First-principles data

Task: estimate the HSE result for In substituting for Ir in La2RuIr3 [P63/mmc, No. 194] (doped with 5.56% indium).
Answer: density of states within about 0.4 eV of the Fermi level 0.457 states/eV per atom

Q: What does r²SCAN+D3(BJ)-ATM give for a nanosheet of W3Mo2S5Se5 [Cm, No. 8] (1 ML) (remark: doubtful)?
A: The ionization potential is 5.60 eV.

Task: estimate the r²SCAN result for BaCu3O4 [Cmmm].
Answer: computed widest gap near the Fermi level 0.481 eV and computed gap between filled and empty levels 0.481 eV

Q: What does r²SCAN give for Zr2Ni4GaSb [P-3m1]?
A: The lattice constant a is 4.133 Å and the lattice constant c is 8.176 Å.